Computed values

GaN (gallium nitride), In–Fe complex (In_{Ga}–Fe_{Ga}), net spin 4 μB at charge +1 and 5 μB at charge 0 / DFT (r2SCAN) (remark: such barriers missed their lab check, and real ones can be far lower) / Eb,n (classical, CC diagram, q = +1 before capture): 1.37 eV / classical activation energy for hole capture at charge 0, from the CC diagram: 0.05 eV